Computed values

Tl3Pb2SbS6 in C2/m, no. 12
functional: r2SCAN+rVV10
ΔHf: -0.45 eV atom⁻¹